Calculated properties

Within G0W0@ωB97X-D3(BJ)//ωB97X-D3(BJ), gaseous AlH(NiPr2) (name: (diisopropylamido)hydridoaluminium) (remark: not checked against measurements) is found to have a BE of occupied level 19 (levels counted from the highest, degeneracies grouped) of 19.8 eV, a BE of occupied level 20 (levels counted from the highest, degeneracies grouped) of 22.3 eV, a BE of occupied level 21 (levels counted from the highest, degeneracies grouped) of 23.1 eV, a BE of occupied level 22 (levels counted from the highest, degeneracies grouped) of 24.9 eV and a BE of occupied level 23 (levels counted from the highest, degeneracies grouped) of 27.4 eV. Within binary-encounter-Bethe (BEB) theory on G0W0 levels//ωB97X-D3(BJ), gaseous RhCp(py) (name: (cyclopentadienyl)(pyridine)rhodium) (remark: not checked against measurements) is found to have a peak electron-impact total ionization cross section (TICS) of 33.3 Å² and an electron kinetic energy at the ionisation cross-section peak (E_peak) of 73 eV.